First-principles data

1. a-InGaZnO4 (cooling rate 270 K/ps), In atom (bonded to 6 O; 3.54 Å from the defect) at interstitial H (charge -1; as H on metal; nearest metals Ga at 1.7 Å, Zn at 1.8 Å, Zn at 2.6 Å, In at 3.0 Å and Ga at 3.1 Å): r²SCAN (remark: not checked against measurements; a learned potential made the glass; usually not the lowest form at this charge; without the cell's charged background, about 0.2 eV higher per unit of positive charge; with the core hole its sign may differ) In 1s XPS binding energy shift (initial-state approximation) referenced to the mean of all In sites in the defect-free film -0.28 eV, In 1s binding energy shift without final-state effects, relative to the same atom in the absence of the defect -0.03 eV